Calculations on GaAl2As3 (space group P3m1) with PBE0@PBE yield a calculated band gap of 2.6 eV.
Calculations on a film, in (001) orientation, of Mg1 O2 Zn1 (about 11 Å thick) with MS2 yield an ionization energy of 4.5 eV.
With PBE+D3, we obtain for the (010) surface plane of Ba1 S1 Se1 (space group Cc, monoclinic) (4.9 Å film) (remark: doubtful: it includes the strain energy of another functional's geometry) a surface energy of 0.5 J/m².
Calculations on Si substituting for Sb (site 2 of 2) in PtBiSb (space group R3) (1 in 8) with rev-vdW-DF2 yield a density of states within about 0.4 eV of the Fermi level of 0.295 states/eV per atom.
Calculations on the (110) surface plane of Mn1 Pt1 Sb1 (space group F-43m, cubic) (11.0 Å film) with GGA-PBE yield a mean distance to the nearest neighbour of 2.641 Å, a distance between the film's outermost nuclei of 9.197 Å and a shortest distance between two atoms of 2.536 Å.
With GGA-PBEsol, we obtain for an O_i^{0} center in ReO3-type WO3 (32-atom cell, O-rich) a formation energy of 3.5 eV.
Calculations on the (11-20) surface plane of Al4 Cu1 Ru1 (space group R-3m, rhombohedral) (6.2 Å film) with r²SCAN yield a calculated band gap of 0.0 eV.
With DFT-LDA, we obtain for the (101) surface plane of B1 Fe2 (space group I4/mcm, tetragonal) (4.7 Å film) a surface energy of 3.5 J/m².
Calculations on O5 Ta1 V1 (space group P21/m, monoclinic) with PBE+D3(BJ) yield a mean spacing of the layers of 6.998 Å.
With GGA-PBE, we obtain for a film, in (11-20) orientation, of Al1 B1 N2 (about 8 Å thick ({110} on the underlying cubic axes), with Sb for the outermost Al) an electron affinity of 2.6 eV.
With revPBE, we obtain for the (111) surface plane of L12 MgAg3 (9.4 Å film) a work function of 4.1 eV.
With GGA-PBE, we obtain for Al2 As1 Ga2 N3 (space group Cm, monoclinic) a density of states within about 0.2 eV of the Fermi level of 0.064 states/eV per atom.